First-principles data

LaLu3IrAu3 [Pm] by DFT (r2SCAN) => enthalpy of formation -0.91 eV/atom